First-principles data

Cs2LuAgF6 (space group Fm-3m), (110) surface, 12.9 Å film; hybrid DFT (HSE06); theoretical minimum vertical band gap: 4.499 eV